Computed values

HSE06 hybrid DFT run on CoAlF6 (space group P-1) finished: theoretical band gap = 3.97 eV